Relaxed structures from a DFT study of the aqueous cleavage of the Sn-O bond of Sn(OH)-OSnOH (a cluster model of SnO) by F⁻; 3 further explicit waters

They can include metastable forms and fragments. Learned potentials proposed many of the starting structures.

The reactants' complex (1 F, 8 H, 6 O and 2 Sn atoms, charge -1, singlet), relaxed in B3LYP-D4 in a continuum of water:
17
pbc="F F F"
O -0.573 -0.299 -1.931
Sn -2.095 -1.114 -0.698
O -0.537 -2.3 0.351
Sn 1.404 -1.778 1.218
O 1.676 -0.486 -0.601
F 2.337 1.826 -0.112
O -0.14 2.721 0.022
O 0.489 -0.243 2.258
O -1.653 0.484 0.611
H 0.83 -0.411 -1.148
H 1.977 0.488 -0.389
H 0.797 2.393 -0.016
H -0.529 -0.756 -2.786
H -0.592 -3.242 0.12
H -0.285 0.08 1.741
H -2.425 0.719 1.15
H -0.682 1.919 0.213

The products' complex (1 F, 8 H, 6 O and 2 Sn atoms, charge -1, singlet), relaxed in B3LYP-D4 in a continuum of water:
17
pbc="F F F"
O -0.348 0.139 -1.785
Sn -2.256 -0.954 -1.052
O -1.111 -2.309 0.005
Sn 2.627 -0.491 0.975
O 1.881 -0.877 -0.98
F 1.928 1.515 0.878
O -0.418 2.296 -0.12
O 0.73 -1.095 1.649
O -2.274 0.456 0.548
H 0.528 -0.296 -1.482
H 2.572 -0.759 -1.651
H 0.429 2.036 0.314
H -0.33 1.032 -1.352
H -0.456 -1.883 0.612
H 0.752 -1.385 2.574
H -3.145 0.881 0.605
H -1.11 1.692 0.262

An intermediate (1 F, 8 H, 6 O and 2 Sn atoms, charge -1, singlet), relaxed in B3LYP-D4 in a continuum of water:
17
pbc="F F F"
O 0.449 -0.743 1.301
Sn -0.596 1.04 1.779
O 0.002 1.688 -0.244
Sn 0.524 0.853 -2.21
O 0.267 -1.062 -1.439
F 2.559 0.897 -1.624
O -2.38 0.145 1.068
O 3.067 -0.103 0.838
O -2.464 -1.323 -1.216
H 0.264 -1.46 1.928
H 0.375 -1.057 -0.457
H -2.524 -0.785 -0.385
H -3.159 0.661 1.326
H 2.147 -0.378 1.079
H 2.955 0.274 -0.063
H -1.492 -1.307 -1.4
H 0.005 2.66 -0.283

A reactant or product on its own (2 H, 3 O and 2 Sn atoms, singlet), relaxed in B3LYP-D4 in a continuum of water:
7
pbc="F F F"
O 0.228 0.685 1.716
Sn 0.809 2.214 0.467
O 0.469 1.234 -1.282
Sn 0.005 -0.604 -1.969
O -0.589 -1.25 -0.079
H -0.844 -2.186 -0.047
H -0.078 -0.093 1.194
